According to PBEsol + harmonic transition-state theory on rescaled r²SCAN geometries and vibrations, phosphorus hopping between interstitial positions in AlRu in Pm3̄m (P2 pressure of 1 bar, dilute limit assumed, compound phases excluded) (remark: not checked against measurements) has a common logarithm of the permeability coefficient in atoms per metre per second at 100 °C of -9.4, a common logarithm of the permeability coefficient in atoms per metre per second at 400 °C of 2.6 and a common logarithm of the permeability coefficient in atoms per metre per second at 800 °C of 8.2.

According to RPBE + harmonic transition-state theory on rescaled r²SCAN geometries and vibrations, iodine hopping between interstitial positions in W in Im3̄m (HI/H₂ atmosphere at 1 bar per gas, treated as a dilute solid solution with no compound precipitation) (remark: not checked against measurements; the small cell strains the interstitial, raising its energy; the small cell strains the saddle, raising its energy) has a common logarithm of the permeability coefficient in atoms per metre per second at 100 °C of -180.8, a common logarithm of the permeability coefficient in atoms per metre per second at 400 °C of -92.9 and a common logarithm of the permeability coefficient in atoms per metre per second at 800 °C of -52.0.

According to r²SCAN+rVV10 + harmonic transition-state theory on rescaled r²SCAN geometries and vibrations, bromine hopping between interstitial positions in Rh in Fm3̄m (Br₂ pressure of 1 bar, dilute limit assumed, compound phases excluded) (remark: not checked against measurements; the small cell strains the interstitial, raising its energy; the small cell strains the saddle, raising its energy) has a common logarithm of the permeability coefficient in atoms per metre per second at 100 °C of -96.2, a common logarithm of the permeability coefficient in atoms per metre per second at 400 °C of -45.4 and a common logarithm of the permeability coefficient in atoms per metre per second at 800 °C of -21.8.

According to RPBE + harmonic transition-state theory on rescaled r²SCAN geometries and vibrations, Cl migration by the interstitial mechanism in Ru2Al3 in I4/mmm (in the fastest direction, within the (001) plane, under 1 bar each of HCl and H2, as if the solution stayed dilute and no compound formed) (remark: not checked against measurements; reaching this path from the most stable site may cost more) has a common logarithm of the permeability coefficient in atoms per metre per second at 100 °C of -75.2, a common logarithm of the permeability coefficient in atoms per metre per second at 400 °C of -34.2 and a common logarithm of the permeability coefficient in atoms per metre per second at 800 °C of -15.2.